Simulation summary

According to HSE06, the Si<sub>Hf</sub>–S<sub>O</sub> complex in m-hafnia (remark: a level of S_O–Si_Hf may be missing) has a metastable transition level above valence band (+6/+5) of 1.28 eV, a metastable transition level below conduction band (+6/+5) of 4.41 eV, a metastable transition level above valence band (+3/+2) of 1.05 eV, a metastable transition level below conduction band (+3/+2) of 4.64 eV, a metastable transition level above valence band (+2/+1) of 2.73 eV and a metastable transition level below conduction band (+2/+1) of 2.96 eV.